r²SCAN+rVV10 with HSE06 band edges gives I41/amd HfSiO4(101) on Pm-3m RbHgF3(110) a valence band offset ΔEv (positive if lower in the substrate) of -0.24 eV and a conduction band offset ΔEc (positive if lower in the substrate) of 4.82 eV.
r²SCAN with HSE06 band edges predicts that Y3Si5/Si(110), with Pt segregation (remark: this method failed its lab check) has a Schottky barrier height for electrons of 0.52 eV and a Schottky barrier height for holes of 0.60 eV.
r2SCAN gives Ta2B on β-Ga2O3(010) a γ_int of 1.39 J/m2.
r²SCAN+rVV10 predicts that I-42d CuInTe2(110) on I-42d ZnSnSb2(110) (remark: not checked against measurements) has a valence band offset ΔEv (positive if lower in the substrate) of -0.18 eV and a conduction band offset ΔEc (positive if lower in the substrate) of 0.06 eV.
r²SCAN+rVV10 with HSE06 band edges gives In2Se3-oct/InSe bilayer (remark: this method failed a lab check: barrier for holes) a valence band offset ΔEv (positive if lower in the top layer) of 0.330 eV.
r²SCAN+rVV10 predicts that an α-SrBr2(001)/cubic SiGe(110) stack has a W_sep of 0.49 J/m2, a minimum atom–atom distance between film and substrate of 2.41 Å and an interfacial dipole shift of -0.54 eV.
HSE06+SOC gives the interface of AlAs with Al0.5625Ga0.4375As0.6875P0.3125 grown on GaAs(001) a conduction band offset ΔEc (positive if lower in the first layer) of 0.075 eV, a valence band offset ΔEv (positive if lower in the second layer) of -0.156 eV, a calculated energy gap of the first layer of 1.971 eV and a calculated energy gap of the second layer of 1.890 eV.
r²SCAN+rVV10 predicts that Pd(111) in contact with KBr(001) (rock salt type) (remark: this method failed a lab check: a work of adhesion's change between two substrates) has a W_sep of 0.64 J/m2, a W_adh (upper limit 2 × metal surface energy) of 0.64 J/m2 and a contact angle (CA) of 131 °.
r²SCAN+rVV10 with HSE06 band edges predicts that rhombohedral AgInO2(01-12) grown on tetragonal CdZnTe2(001) [zincblende (100)] has a valence band offset ΔEv (positive if lower in the substrate) of -1.62 eV and a conduction band offset ΔEc (positive if lower in the substrate) of -1.53 eV.
r²SCAN+rVV10 with HSE06 band edges predicts that cubic MgTe2(100) with a TiSi2(010) (Cmcm) overlayer (remark: this method failed a lab check: a barrier's change between two metals on one substrate) has a Schottky barrier height for electrons of 0.33 eV and a Schottky barrier height for holes of 1.41 eV.
r²SCAN with HSE06 band edges gives ZrSi/Si(001), with As segregation (remark: this method failed its lab check) a Schottky barrier height for electrons of 0.46 eV and a Schottky barrier height for holes of 0.66 eV.
r²SCAN+rVV10 with HSE06 band edges predicts that olivine-type BeAl2O4(100) grown on monoclinic Pb2O3(10-1) has a valence band offset ΔEv (positive if lower in the substrate) of -0.31 eV and a conduction band offset ΔEc (positive if lower in the substrate) of 6.11 eV.